Simulation summary

| Compound | Symmetry | System | Functional | Result | experiment |
|---|---|---|---|---|---|
| USr₂N₃Br | P6₃/mmc | temperature: 300 | Boltzmann equation in r²SCAN | r2SCAN BTE lattice thermal conductivity at room temperature, averaged over x, y and z 4.90 W m⁻¹ K⁻¹; lowest directional κL at room temperature (r2SCAN) 1.76 W m⁻¹ K⁻¹; lattice thermal conductivity anisotropy κ_max/κ_min at room temperature (r2SCAN) 3.7; mean fractional phonon linewidth ⟨Γ/ω⟩ at room temperature from r²SCAN 1.6 %; r2SCAN BTE coherent share of κ_lat at room temperature 2 % | - |
| Na2S | R3m | - | DFT-r2SCAN | heat of formation -1.22 eV/atom | Na2S (Fm-3m): formation enthalpy = -373.2 kJ/mol (298 K) |
| NbPdBiO₅ | Pm | - | r²SCAN+rVV10 | density 6.93 g/cm^3; decomposition energy (negative if stable) 143 meV per atom; cohesive energy 5.28 eV/atom | - |
| antiperovskite PdCo₃N | - | transition: Curie | PBE linear response, mean field | TC^MFA (linear response) 1103 K | - |